## TiPt<sub>2</sub>Se<sub>6</sub> (P-3m1, no. 164), +2.4% biaxial strain in the (0001) plane, other dimensions held
PBE+D3(BJ) results
mean distance to the nearest neighbour: 2.557 Å
shortest distance from Ti to its first shell of neighbours: 2.615 Å
longest distance from Ti to its first shell of neighbours: 2.615 Å

## LiAgTa2O6 (R32), +3% biaxial strain in the (0001) plane, other dimensions held
GGA-PBEsol results
mean distance to the nearest neighbour: 2.072 Å
shortest distance from Ag to its first shell of neighbours: 2.387 Å
longest distance from Ag to its first shell of neighbours: 2.387 Å

## Sn<sub>2</sub>O (I4<sub>1</sub>/amd, no. 141), on the lattice of Sn2N
GGA-PBEsol results
mean distance to the nearest neighbour: 2.324 Å
mean distance from the O site to its 6 nearest neighbours: 2.461 Å

## luzonite-type In<sub>0.25</sub>Ga<sub>0.75</sub>As, on the lattice of Al3InAs4
r2SCAN meta-GGA results
mean distance to the nearest neighbour: 2.488 Å
mean distance from the Ga site to its 4 nearest neighbours: 2.472 Å